{"formula": "Co₁₂GaSi₆Zr₂", "sg": "Pm", "case": "small pair separation", "xc": "r2SCAN", "minimum distance between the two gallium atoms [Å]": 3.190}